Crystal	Space group	Method	Volume [Å³ per atom]
tetragonal Al₃Ni₂Pd	P4/mmm, no. 123	GGA-PBEsol	12.5